Q: What does r2SCAN meta-GGA give for monoclinic NaAuI4O12 (P21/c)?
A: The electrons per atom (filled shells, Au 5d) is 8.8, the band centre from the valence band top (filled shells, Au 5d) is -3.26 eV, the electrons per atom (filled shells, I 5p) is 2.3, the band centre from the valence band top (filled shells, I 5p) is -5.02 eV, the electrons per atom (filled shells, O 2p) is 4.9 and the band centre from the valence band top (filled shells, O 2p) is -2.35 eV.

Task: estimate the r2SCAN meta-GGA result for Tl2BaPaF8 (I-4m2).
Answer: electron mass (along c) 27 m_e

Q: What does r2SCAN meta-GGA give for orthorhombic Co6Mn5Ti (Immm)?
A: The magnetisation is 1.76 T and the spin polarisation at Fermi level is 77 %.

Task: estimate the r2SCAN meta-GGA result for tetragonal Ca3Ba4 (I4/mmm) (remark: metallic, and in good metals electrons carry most of the heat).
Answer: bulk over shear modulus 1.55, longitudinal sound speed 2.78 km/s, transverse sound speed 1.63 km/s, mean sound speed 1.81 km/s, Debye temperature 140 K and minimum lattice thermal conductivity 0.23 W/(m K)